DFT results

Task: estimate the r2SCAN result for MgZnC (P4/nmm) (1 + 1 superlattice).
Answer: calculated band gap 1.19 eV

Q: What does PBEsol give for La2Pd4Sb2AsP (P-4m2) (1 + 1 superlattice)?
A: The volume is 20.3 Å³/atom.

Q: What does PBEsol give for Ga2BiSb (P-4m2) (1 + 1 superlattice)?
A: The volume is 30.1 Å³/atom.

Q: What does r2SCAN give for Zr2WSiGe (P2/m) (4 + 4 superlattice)?
A: The mean distance from Si to its 9 nearest neighbours is 2.695 Å and the mean distance from Ge to its 9 nearest neighbours is 2.727 Å.

Task: estimate the r2SCAN result for Hf₂CoIrNi₂Si₆ (R3m) (superlattice with 1/1 periodicity).
Answer: density of states within about 0.4 eV of the Fermi level 0.309 states/eV per atom

Task: estimate the HSE06 result for Rb4CuAgP2 (C2/m) (1 + 1 superlattice).
Answer: density 3.860 g/cm³, mean distance to the nearest neighbour 2.907 Å, lattice constant a 7.741 Å, lattice constant b 10.40 Å, lattice constant c 6.149 Å and β of the conventional cell 91.16 °

Q: What does r²SCAN+D3(BJ) give for a sheet of InGaSSe2 (two layers, turned 180°, Se over In)?
A: The lattice constant a is 3.878 Å, the mean distance to the nearest neighbour is 2.429 Å, the height between the outermost atoms is 15.72 Å and the spacing of the two layers' centres is 9.454 Å.

Q: What does HSE06 give for Co₂GaGe (Fm3̄m) (remark: doubtful: it includes the strain energy of another functional's geometry)?
A: The formation energy is -0.10 eV/atom.

Task: estimate the r2SCAN result for BaCaMg₄Sb₄ (Cmmm) (superlattice with 1/1 periodicity).
Answer: onset of strong absorption (10 per μm) 1.889 eV, reflectance at 589 nm 43.73 %, refractive index at 589 nm 4.616, extinction coefficient at 589 nm 1.129, refractive index at 193 nm 0.817 and extinction coefficient at 193 nm 2.161

Task: estimate the r2SCAN result for Hf₂GaB (R3m).
Answer: density 10.38 g/cm³, mean distance to the nearest neighbour 2.495 Å, lattice constant a 3.375 Å, lattice constant c 21.28 Å and mean distance from B to its 6 nearest neighbours 2.336 Å

Q: What does r2SCAN give for YSeS (Pmmn) (superlattice with 2/2 periodicity)?
A: The formation energy is -1.90 eV/atom.

Task: estimate the PBEsol result for ScInTeSe (Pc) (superlattice with 2/2 periodicity).
Answer: volume 26.7 Å³/atom

Q: What does r2SCAN give for LaYZn₂As₂O₂ (P4mm) (superlattice with 1/1 periodicity)?
A: The volume is 18.1 Å³/atom.

Q: What does HISS give for MoNi₃Pd₄ (P4̄m2)?
A: The calculated band gap is 0.00 eV.

Q: What does LDA give for SrMg₂As₂ (I4/mmm) (remark: doubtful: it includes the strain energy of another functional's geometry)?
A: The formation energy is -0.87 eV/atom.

Q: What does HSE06 give for SrCaGe₂O₆ (P4/mmm) (superlattice with 1/1 periodicity)?
A: The density is 5.746 g/cm³, the mean distance to the nearest neighbour is 2.036 Å, the lattice constant a is 5.325 Å, the lattice constant c is 3.760 Å, the mean distance from Ca to its 12 nearest neighbours is 2.649 Å and the mean distance from Sr to its 12 nearest neighbours is 2.674 Å.